Computed values

At the DD-PBE0 on HSE06 geometries level, C on O's site next to Ga on Si's site in alpha-quartz SiO2 (space group P3221) (charge -1, spin 1, about C1 symmetry, nucleus: O with 1 Si at 1.57 Å and 1 Ga at 1.82 Å, 2.97 Å from the atom with the most spin) shows an isotropic hyperfine parameter a for ¹⁷O of -10.9 MHz, an anisotropic ¹⁷O hyperfine coupling constant b (A∥ = a + 2b) of -1.45 MHz, a CQ(¹⁷O) of -4.39 MHz and a ∫(ρ↑ − ρ↓) dV over the atom's Voronoi cell of 0.021 electrons.
At the transition-state theory on r2SCAN+rVV10 level, the reaction [C5H9O2]* + HfCl4 → Cl* + [C5H9O2]HfCl3* at a full inhibitor layer of pivalic acid (bound by tBuCOOH → C5H9O2* + ½ H2; 3.8 per nm²), less one molecule per cell, on pristine Ru(0001) (1.57 nm² supercell, gas pressure 10 Pa) (remark: not checked against measurements; an upper limit; other bonds change too; with estimated vibrations) shows a lg(r_net / s⁻¹) per site, competing pathways excluded, T = 150 °C of 4.2, a lg(r_net / s⁻¹) per site, competing pathways excluded, T = 250 °C of 4.1 and a lg(r_net / s⁻¹) per site, competing pathways excluded, T = 350 °C of 4.1.
According to ωB97M-V//ωB97X-D3(BJ), the gas-phase ion-pair dissociation e⁻ + PCl2(NCO) → PCl(NCO)⁺ + Cl⁻ + e⁻ (remark: not checked against measurements) has a minimum energy thermochemically required for the reaction at 0 K of 7.82 eV.
At the r2SCAN+rVV10 level, a surface Mo atom (bonded to 10 Mo, and to Mo and Cl of the adsorbate; level with the adsorbate-free surface's top heavy atom) beside intact adsorbed MoO2Cl2 on bare Mo(110) surface (at a coverage of 0.89/nm²) (remark: partly dissociated, with a bond stretched by over 18%; at best metastable, as a reacted form is lower) shows a length of the shortest molybdenum–molybdenum bond of 2.63 Å, a d_max(Mo–Mo) of 3.13 Å, a d(Mo–Mo) to the adsorbate of 2.39 Å and a Mo(surface)-Cl(adsorbate) bond distance of 2.59 Å.
At the r2SCAN+rVV10 level, the reaction P=O + H2O → P(OH)-OH of one molecule with one P=O bond in BPSG dielectric containing three boron and two phosphorus atoms per 14 silicon atoms (represented by Si28B6P4O75) (at one 1.45 Å bond picked for a low transition state, with the attacked P bonded to 4 O, and the double bond's O to 1 P, at the transition state) (remark: the glass is a bond-switching model; other bonds change too; the highest of 2 saddles; a higher saddle may lie on the way) shows a distance from the attacked P to the double bond's O of 1.58 Å, a P(attacked)–O(molecule) distance of 1.84 Å, a d(O_molecule–H_transferred) of 2.09 Å and a distance from the double bond's O to the transferred H of 0.97 Å.
At the r2SCAN+rVV10//rev-vdW-DF2 level, IrH* → Ir* + H* on Ir(111) (remark: the same calculation in rev-vdW-DF2 missed its lab check) shows an activation energy (Ea) relative to the adsorbed reactant state of 0.43 eV.
According to r2SCAN+rVV10 with PBEsol's Born charges and ε∞, defective rutile TiO2 with 2 O substituted by N and 1 additional O atom removed in a cell of 16 formula units (minimum-energy arrangement among those tried, cell and ions relaxed to zero stress, Cm, a ≤ b along the undistorted rutile axes, single-domain state, fixed cell, 0 K) (remark: this method missed its lab check; the cell is polar, so this may be a frozen ferroelectric's response; undoped rutile TiO2 comes out much too soft) has a lowest principal value of the static dielectric constant κ of 118, a middle eigenvalue of ε_static of 128 and a highest principal value of the static permittivity tensor of 432.
According to scalar-relativistic PBE0, a single gas-phase pair of neutral Mn and Pd atoms (pair energy minus the sum of the isolated-atom energies, lowest state found) (remark: not checked against measurements) has a pair interaction energy at an interatomic distance of 1.2 Å of 44.86 eV, a pair interaction energy at an interatomic distance of 1.3 Å of 28.57 eV, a pair interaction energy at an interatomic distance of 1.4 Å of 18.37 eV, a pair interaction energy at an interatomic distance of 1.5 Å of 11.11 eV, a pair interaction energy at an interatomic distance of 1.6 Å of 6.273 eV and a pair interaction energy at an interatomic distance of 1.8 Å of 0.990 eV.
At the r2SCAN ΔSCF on r2SCAN+rVV10 geometries level, a surface Cl atom (bonded to Ga; 0.2 Å below the surface's top heavy atom; one of 3 alike) of Cl-covered GaN(0001) (3 Cl per 4 topmost Ga) (remark: its lab check passed, but had no case like this; the slab has an unscreened polarization field) shows a Cl 2p3/2 ionization potential (IP, relative to vacuum, aligned to one experimental line) of 204.82 eV.
According to r2SCAN+rVV10, XeF2 adsorbed on a bare RuAl(110) slab (coverage 1.00 per nm², reacted: split into Xe (on Ru), F (on Al) and F (on Al and Ru), 2 Xe-F bonds opened) has a nonlocal dispersion component of E_ads of -0.31 eV.
At the DD-r2SCAN level, Fe(Ga) in InGaZnO4 (space group P2/m) (cation-ordered cell, minimum-energy defect configuration for every charge state) (remark: not checked against measurements) shows a trace of the relaxation volume tensor for q = +1, EF at the VBM of 0.9 Å^3 and a relaxation volume at charge +1, Fermi level at the bottom of the conduction band of 4.6 Å^3.
According to r2SCAN+rVV10, a free-standing α-Al2O3(0001) thin film (corundum, R-3c, 7 cation layers) (indices based on a 4.8 × 4.8 × 13.0 Å unit cell, 2×2 in-plane supercell, no adsorbates) (remark: not checked against measurements) has a cation layer 1 effective coordination number (layers numbered from the surface, mean of top and bottom) of 4.3, a cation layer 2 effective coordination number (layers numbered from the surface, mean of top and bottom) of 5.9, a cation layer 3 effective coordination number (layers numbered from the surface, mean of top and bottom) of 5.8 and a cation layer 4 effective coordination number (layers numbered from the surface, mean of top and bottom) of 5.8.
At the r2SCAN+rVV10 level, the reaction N-H* + HfCl4 → N-HfCl3* + HCl at a full inhibitor layer of methanesulfonic acid (bound by MeSO3H + NH2* → CH3SO3* + NH3; 3.4 per nm²), less one molecule per cell, on amorphous Si3N4 with 4.3 NH2 and 4.3 NH per nm² (1.16 nm² cell) (remark: an unconfirmed saddle; one patch of a glass that a learned potential made; the slab has a lower form) shows a Bader atomic charge of the H atom taking part in the reaction, at the transition state of 0.41 e, a Bader atomic charge of the Hf atom taking part in the reaction, at the transition state of 2.58 e and a Bader atomic charge of the Cl atom taking part in the reaction, at the transition state of -0.58 e.
According to harmonic transition-state theory on r2SCAN+rVV10//rev-vdW-DF2, the reaction MoOCl* → MoCl* + O* on Si-terminated tetragonal MoSi2(112) (remark: the same calculation in rev-vdW-DF2 missed its lab check on barriers) has a log₁₀ of the forward rate constant kf (s⁻¹) at 200 °C of 0.4, a log₁₀ of the forward rate constant kf (s⁻¹) at 300 °C of 2.6, a log₁₀ of the forward rate constant kf (s⁻¹) at 400 °C of 4.2 and a 300 °C reverse rate constant per site at unit coverages, log10(k/s⁻¹) of 2.6.
At the r2SCAN+rVV10 level, P42/nmc tetragonal HfO2 containing 6.25% titanium on the metal sites (film constrained in plane to the (001) net of the polar phase, biaxially strained by -1%, own lowest-energy orientation, alloy modeled by one Hf30Ti2O64 SQS) (remark: this method missed its lab check; the tetragonal cell is distorted, and is tetragonal only on average) shows an average clamped static dielectric constant of 26.8, a static κ normal to the film at fixed strain, in-plane fourfold axis of 31.2, a minimum principal static dielectric constant (clamped, constant strain) of 18.8, an intermediate principal clamped static permittivity ε^S of 29.7 and a highest principal component of the static clamped-strain permittivity of 32.0.
According to DD-r2SCAN, F(i) in monoclinic HfO2 (space group P2_1/c) (net spin moment: 1 μB for charge 0, 0 μB for charge -1, metastable defect configuration for charge 0) (remark: such values missed their lab check) has a lattice relaxation energy in charge state 0, starting from the relaxed structure of charge state -1 of 1.47 eV, a Huang-Rhys parameter for charge state 0, from the relaxed geometry of charge state -1 of 45, an effective phonon energy at charge 0, 0/-1 configuration coordinate of 29 meV, a lattice relaxation energy in charge state -1, starting from the relaxed structure of charge state 0 of 1.72 eV, a Huang-Rhys parameter for charge state -1, from the relaxed geometry of charge state 0 of 50 and an effective phonon energy at charge -1, 0/-1 configuration coordinate of 31 meV.
According to LAK on r2SCAN geometries, a Ga atom (with a share of the trapped electrons; neighbours O at 1.86, 1.96, 2.01 and 2.14 Å; nearest metal In at 2.91 Å; 1.93 Å from the defect) at an O vacancy (charge 0; the missing O was bonded to 1 In and 3 Ga; nearest metals In at 1.8 Å, Ga at 1.9 Å, Ga at 2.3 Å, Ga at 2.3 Å and Ga at 3.2 Å) in amorphous oxide of In and Ga in the atomic ratio 1:2 (remark: such values missed their lab check; a learned potential made the glass) has a quadrupole interaction constant C_Q of the ⁷¹Ga nucleus of -19.2 MHz and an electric-field-gradient (EFG) asymmetry η of 0.63.
According to ωB97X-D3(BJ), the reactant complex of the gas-phase reaction MoO2Br2 + SiH(OSiH3)3 → MoH(O)2Br + SiBr(OSiH3)3 (singlet; second reactant: a molecular model of a hydride; surface modeled: silica) has an entropy change from the isolated reactants at 298 K and 1 bar of -200.5 J/(mol K), a d(Mo–O) of the additional bond between the reactants of 2.43 Å, a Mayer bond order of the additional Mo–O bond between the two reactants of 0.17 and a net Hirshfeld charge on the first reactant moiety of 0.04 e.
At the r2SCAN + harmonic transition-state theory level, an N-Si2 dangling bond near the polar Al0.25Ga0.75N/Si3N4 interfaces (3.3 Å into the amorphous Si3N4 from interface 2, the N face, (000-1), of Al0.25Ga0.75N against Si3N4, total charge 0, reaction: N• + H2 → N-H + H) (remark: one path at one site in one model; the released atom ends up bonded, not free; more than one step, with one saddle converged; the reactants have a lower arrangement; only H's modes are counted; no tunnelling; not checked against measurements) shows a forward H/D kinetic isotope effect at 125 °C of 3.7 and a forward H/D kinetic isotope effect at 400 °C of 2.5.
According to r²SCAN, Al(Zr)-H(i) in HfZrO4 (space group Pc) (ordered alloy, lowest-energy configuration for each charge state) (remark: not checked against measurements) has an algebraically smallest eigenvalue of Pij, the elastic dipole tensor, in the 0 charge state (positive if the crystal expands) of -9.8 eV, a median of the three elastic dipole tensor eigenvalues for the defect with charge 0 (positive when the crystal tends to expand) of -3.5 eV and a largest principal value of the elastic dipole tensor in charge state 0 (positive for lattice expansion) of 7.1 eV.
At the r2SCAN+rVV10 level, a free-standing TiO2(101) thin film (rutile, P42/mnm, 5 cation layers) (bare surfaces) (remark: not checked against measurements; these methods wrongly put other TiO2 phases below rutile) shows a ΔE vs. bulk rutile (P42/mnm) of 470.7 meV per cation.
At the optB86b-vdW level, a bilayer of α-In2Se3-type Ga2Se3 (fourfold side down) sliding from AbBcA BaAcB to AbBcA CbBaC stacking (anion positions in capital letters, lowest atomic plane first) (remark: not checked against measurements; rough, as the gap is nearly or fully closed; sensitive to the choice of valence shells) shows an interlayer binding energy (in AbBcA BaAcB stacking) of 19.80 meV/Å² and a peak interlayer shear stress (out of AbBcA BaAcB stacking) of 301 MPa.
At the transition-state theory on r2SCAN+rVV10 (no better than guessing on published processes) level, the initial uptake of (benzene)(1,3-cyclohexadiene)ruthenium with no inhibitor on bare TiN(100) versus amorphous SiO2 with 4.1 OH per nm² (precursor at 10 Pa) (remark: this method missed its lab check on sticking probabilities; first steps on ideal surfaces, not a film's selectivity; one patch of a glass that a learned potential made; the limits are for a further step that takes 1 s or no time; the slab has a lower form; this approach missed its lab check on selectivity; uptake on SiO2 may be too low; uptake on TiN(100) may be too high) shows a lower bound on log10 of the TiN(100):SiO2 uptake-rate ratio at 150 °C of 1.6, a lower bound on log10 of the TiN(100):SiO2 uptake-rate ratio at 250 °C of 2.3, a lower bound on log10 of the TiN(100):SiO2 uptake-rate ratio at 350 °C of 2.8, a log10(r_TiN(100)/r_SiO2) upper bound (150 °C) of 4.2, a log10(r_TiN(100)/r_SiO2) upper bound (250 °C) of 7.1 and a log10(r_TiN(100)/r_SiO2) upper bound (350 °C) of 9.0.
According to r²SCAN, cation-anion co-doped Hf0.5Zr0.5O2 (Sc on 6.25% of metal sites, F on 3.12% of anion sites) in the antipolar orthorhombic Pbca phase (unstressed, disorder represented by a single Hf15Zr15Sc2O62F2 quasirandom cell) (remark: not checked against measurements) has a shortest pseudocubic lattice parameter of 5.025 Å, an intermediate pseudocubic lattice constant of 5.085 Å and a longest pseudocubic lattice parameter of 5.246 Å.
At the harmonic transition-state theory on rev-vdW-DF2 level, the reaction Ti(CH3)2Cp2* → Ti(CH3)2(Cp)* + (Cp)* on Al-terminated Al3Ti(110) (remark: this method missed its lab check on barriers; it probably has a faster way to split; only an estimate, as no saddle converged) shows a log₁₀ of the forward rate constant kf (s⁻¹) at 200 °C of -4.9, a log₁₀ of the forward rate constant kf (s⁻¹) at 300 °C of -1.5, a log₁₀ of the forward rate constant kf (s⁻¹) at 400 °C of 0.9, a 300 °C reverse rate constant per site at unit coverages, log10(k/s⁻¹) of -6.0 and a reactive sticking coefficient at 300 °C (log10) of -13.6.
At the unimolecular rate theory on PBE0-D3(BJ) level, gaseous RuOF3 (10 Pa in a N2 background of 100 Pa) (remark: the same calculation in ωB97M-V missed its lab check on main-group rates; a ground state's spin is unsure) shows an upper bound on the total one-step unimolecular decomposition rate constant, as log10(k/s⁻¹), at 100 °C of -25.8, an upper bound on the total one-step unimolecular decomposition rate constant, as log10(k/s⁻¹), at 200 °C of -17.3, an upper bound on the total one-step unimolecular decomposition rate constant, as log10(k/s⁻¹), at 300 °C of -11.9, an upper bound on the total one-step unimolecular decomposition rate constant, as log10(k/s⁻¹), at 400 °C of -8.3 and a temperature giving an upper bound of 0.01 s⁻¹ on the total first-order rate constant for one-step unimolecular decomposition of 705 °C.
At the r2SCAN+rVV10 level, the reaction SiCl2(g) + H* → SiHCl2* (insertion in a surface bond) at a surface Si atom on fully strained Si0.5Ge0.5(001)-(2×1) on the Si lattice, H-covered, in-plane strain −2.0% (slab model with a 2.36 nm² lateral cell) (remark: not checked against measurements; one random arrangement of the alloy) shows an energy of adsorption before reaction, with negative values for bound states of -0.65 eV and an energy of reaction, from isolated reactants to product of -2.03 eV.
At the scalar-relativistic MP2 level, a single gas-phase pair of neutral C and Ag atoms (lowest electronic state found, classical scattering, repulsive part of the potential, vs. center-of-mass energy) (remark: not checked against measurements) shows a momentum-transport cross section for collisions at 100 eV of 2.44 Å², a momentum-transport cross section for collisions at 300 eV of 1.47 Å², a momentum-transport cross section for collisions at 1000 eV of 0.720 Å² and a momentum-transport cross section for collisions at 3000 eV of 0.315 Å².
At the PBE0-D3(BJ)/SMD//B3LYP-D4 with 12 explicit outer waters level, the formation of neutral [In(C6H5O7)(H2O)4] and H⁺ from the [In(C6H6O7)(H2O)4]⁺ cation in water (ligand, in any protonation state: citrate) (remark: the same calculation in ωB97M-V/SMD missed its lab check; the method's mean absolute error on like measurements is 2.2 log units) shows a pKa value at 25 °C of -0.8.
According to BEEF-vdW on rev-vdW-DF2 geometries, an ordered monolayer of the alkyne C20H38 (Si-H* + R-C≡CH → Si-CH=CHR*, R = octadecyl) on H-passivated Si(111) surface with one H per top-layer Si (packing density 3.91 molecules/nm², 2 per supercell) (remark: this kind of calculation missed its lab check; such changes were mostly too negative) has a surface-dipole contribution to the work function change on coating (vacuum-level step, no band bending) of -0.98 eV.
According to HSE06 on r2SCAN geometries, a Zn atom (bonded to 4 O; 2.61 Å from the defect) at an O vacancy holding one H (charge -1; as H on metal; the missing O was bonded to 1 Ga and 2 Zn; nearest metals Ga at 1.5 Å, Zn at 1.7 Å, Zn at 1.8 Å, Zn at 2.7 Å and Ga at 3.3 Å) in amorphous In-Ga-Zn oxide (In:Ga:Zn = 1:3:6) (remark: such values missed their lab check; a learned potential made the glass; metals trap two of the electrons, and in HSE06 such forms are almost never as stable as charge +1) has a ⁶⁷Zn NMR quadrupolar coupling parameter C_Q of 28.6 MHz.
According to LAK on r2SCAN geometries, an O atom (bonded to 3 In and 1 Zn; 3.87 Å from the defect) at interstitial H (charge +1; as a hydroxyl; nearest metals In at 2.6 Å, In at 2.6 Å, Zn at 2.7 Å, Zn at 2.8 Å and Zn at 3.0 Å) in amorphous oxide of In and Zn in the atomic ratio 2:1 (remark: such values missed their lab check; a learned potential made the glass; includes a lasting rearrangement of the glass; the sign means little, as η is near 1) has a ¹⁷O C_Q of -2.88 MHz.